Calculated properties

Within r2SCAN+rVV10, a (011)-oriented CsNaY3(O2)F9 surface [Ama2, No. 40] is found to have a surface formation energy of 0.7 J/m2. Within r²SCAN, a (210)-oriented DyPtAl surface [Pnma, No. 62] is found to have a surface formation energy of 1.4 J/m2. The (01-11) facet of BaGe2 (barium digermanide) [P-3m1, No. 164] was studied in r²SCAN, where its surface formation energy equals 0.5 J/m2. Within r2SCAN+rVV10, a (011)-oriented zinc silicate-III surface is found to have a surface formation energy of 1.0 J/m2. Within r²SCAN, the (321) facet of Ni2B (dinickel boride) [I4/mcm, No. 140] (ISPIN = 1) is found to have a surface formation energy of 2.5 J/m2. The (201) facet of PbTa2O6 (lead metatantalate) [Pnma, No. 62] was studied in PBEsol, where its surface formation energy equals 0.8 J/m2. Within r²SCAN, the (310) surface of ScTi4C4O [I4/m] is found to have a surface formation energy of 1.6 J/m2. a (141)-oriented In3AsP2 surface [Imm2, No. 44] was studied in r²SCAN, where its surface formation energy equals 0.8 J/m2. The (110) surface of InN [F-43m] was studied in r²SCAN, where its surface formation energy equals 1.5 J/m2. Within r²SCAN, a (110)-oriented Mg2HgCdS4 surface [I-42m, No. 121] is found to have a surface formation energy of 0.5 J/m2. Within r²SCAN, a (101)-oriented MgAlSiP3 surface [Cc, No. 9] is found to have a surface formation energy of 0.9 J/m2. The (10-11) facet of Ta2C (tantalum hemicarbide) [R-3m, No. 166] was studied in r2SCAN+D4, where its surface formation energy equals 2.5 J/m2. Within r2SCAN+rVV10, the (10-10) facet of SnTe (tin telluride) [P6_3mc, No. 186] (remark: perhaps lowered by a distortion) is found to have a surface formation energy of 0.4 J/m2. a (110)-oriented RhIrTeO6 surface [P4_2nm, No. 102] was studied in r²SCAN, where its surface formation energy equals 0.9 J/m2. Within r²SCAN, the (001) surface of PtSiP [P21/c] is found to have a surface formation energy of 1.2 J/m2. a (010)-oriented Rb4Pd2PoSe2S surface [Pmm2, No. 25] was studied in r2SCAN+rVV10, where its surface formation energy equals 0.7 J/m2. a (100)-oriented Pd3PtZn4 surface [I4/mmm, No. 139] was studied in r²SCAN, where its surface formation energy equals 1.6 J/m2. a (111)-oriented TaW2B surface [Pmmn, No. 59] was studied in r²SCAN, where its surface formation energy equals 3.5 J/m2. a (112)-oriented Be2SiS4 surface [I-4, No. 82] was studied in r²SCAN, where its surface formation energy equals 0.7 J/m2. a (201)-oriented Ag2GaNbO2(AsO4)2 surface [Pna2_1, No. 33] was studied in r2SCAN+rVV10 (remark: may be polar), where its surface formation energy equals 1.0 J/m2. The (110) facet of Ho2O2(SO4) (holmium oxysulfate) [C2/c, No. 15] was studied in r²SCAN, where its surface formation energy equals 0.9 J/m2. Within r²SCAN, the (21-30) surface of NiAs-type PtBi [P63/mmc] is found to have a surface formation energy of 0.7 J/m2. a (001)-oriented ZnGaGeN3 surface [P2_1, No. 4] was studied in r²SCAN, where its surface formation energy equals 1.8 J/m2. a (0001)-oriented Mg2Nb3AlB12 surface [P6/mmm, No. 191] was studied in r²SCAN, where its surface formation energy equals 1.6 J/m2. The (100) facet of CrTaO4 (chromium tantalate) [P-42_1m, No. 113] was studied in r2SCAN+U, where its surface formation energy equals 1.5 J/m2. Within r²SCAN, the (100) facet of Fe2GeS4 (iron germanium sulfide) [P-42m, No. 111] (remark: may be polar) is found to have a surface formation energy of 0.7 J/m2. a (100)-oriented Pt2ZrO4 surface [I4_1/a, No. 88] was studied in r²SCAN, where its surface formation energy equals 1.2 J/m2. Within r2SCAN+rVV10, the (0001) facet of CsTaF6 (cesium hexafluorotantalate) [R-3, No. 148] is found to have a surface formation energy of 0.2 J/m2. Within r²SCAN, a (111)-oriented fluorite-type PtSn2 surface is found to have a surface formation energy of 0.6 J/m2. Within r²SCAN, a (111)-oriented NaSrCaGeN3 surface [C2/m, No. 12] is found to have a surface formation energy of 0.9 J/m2. Within r²SCAN, the (31-3) surface of Tl2Ta3NbO11 [C2/c] is found to have a surface formation energy of 0.9 J/m2. Within r2SCAN+rVV10, a (102)-oriented Cs4Ba3Bi(CO3)4SeF3 surface [Pm, No. 6] (remark: may be polar) is found to have a surface formation energy of 0.4 J/m2.